DFT results

Q: What does HSE06 give for rock-salt tantalum carbide [Fm-3m] (under uniaxial strain of +3% in the [110] direction)?
A: The electronic density of states near the Fermi level (within about 0.2 eV) is 0.257 states/eV per atom, the average electron speed at the Fermi level is 11.59 10⁵ m/s and the uniaxial stress (tension positive) is 15.12 GPa.

Q: What does BLYP give for trigonal VTa3CN3 [P3m1]?
A: The electronic density of states near the Fermi level (within about 0.2 eV) is 0.417 states/eV per atom.

Task: estimate the LDA result for D022-type trinickel aluminide.
Answer: electronic density of states near the Fermi level (within about 0.2 eV) 1.152 states/eV per atom and average electron speed at the Fermi level 1.980 10⁵ m/s

Q: What does r2SCAN give for VGa3 [I4/mmm]?
A: The electronic density of states near the Fermi level (within about 0.2 eV) is 0.192 states/eV per atom and the average electron speed at the Fermi level is 2.240 10⁵ m/s.

Task: estimate the HSE06 result for hexagonal VAg2 [P6/mmm] (remark: not the ground state; doubtful).
Answer: electronic density of states near the Fermi level (within about 0.2 eV) 0.288 states/eV per atom and average electron speed at the Fermi level 4.578 10⁵ m/s

Q: What does PBEsol give for orthorhombic TaIr5 [Cmmm]?
A: The electronic density of states near the Fermi level (within about 0.2 eV) is 0.603 states/eV per atom, the Hill-averaged shear modulus GH is 218.3 GPa, the Hill-averaged Young's modulus is 544.5 GPa, the Voigt-Reuss-Hill Poisson ratio ν_VRH is 0.247, the isotropic aggregate VP is 5.457 km s⁻¹ and the polycrystalline shear wave velocity is 3.163 km s⁻¹.

Q: What does vdW-DF-cx give for HfZrTa2Si2 [Fmm2]?
A: The electronic density of states near the Fermi level (within about 0.2 eV) is 0.552 states/eV per atom.

Q: What does mBEEF give for hexagonal Ti2PdN [P6_3/mmc]?
A: The electronic density of states near the Fermi level (within about 0.2 eV) is 0.725 states/eV per atom.

Task: estimate the PBEsol result for V2PdN [R3m].
Answer: electronic density of states near the Fermi level (within about 0.2 eV) 0.666 states/eV per atom, average electron speed at the Fermi level 3.105 10⁵ m/s, Hill-averaged shear modulus GH 103.5 GPa, Hill-averaged Young's modulus 271.0 GPa, single-crystal elastic constant C11 396.6 GPa and single-crystal elastic constant C12 133.5 GPa

Task: estimate the r2SCAN result for NbPt [Amm2].
Answer: electronic density of states near the Fermi level (within about 0.2 eV) 0.860 states/eV per atom

Q: What does MS0 give for Ba2CoZnN [P4/mmm]?
A: The electronic density of states near the Fermi level (within about 0.2 eV) is 0.514 states/eV per atom.

Task: estimate the HSE06 result for cubic Y3InS [Pm-3m].
Answer: electronic density of states near the Fermi level (within about 0.2 eV) 0.407 states/eV per atom

Q: What does N12 give for tetragonal Ag2ZnPbTe4 [I-4]?
A: The electronic density of states near the Fermi level (within about 0.2 eV) is 0.193 states/eV per atom.

Q: What does PBEsol give for tetragonal CaFeCoP2 [I-4m2]?
A: The electronic density of states near the Fermi level (within about 0.2 eV) is 0.508 states/eV per atom, the Hill-averaged shear modulus GH is 97.17 GPa, the Hill-averaged Young's modulus is 229.3 GPa, the single-crystal elastic constant C11 is 293.8 GPa, the single-crystal elastic constant C12 is 86.73 GPa and the single-crystal elastic constant C13 is 69.31 GPa.

Task: estimate the vdW-DF result for tetragonal LaGa4 [I4/mmm].
Answer: electronic density of states near the Fermi level (within about 0.2 eV) 0.432 states/eV per atom

Q: What does optB88-vdW give for hexagonal LuIr3B2 [P6/mmm]?
A: The electronic density of states near the Fermi level (within about 0.2 eV) is 0.326 states/eV per atom.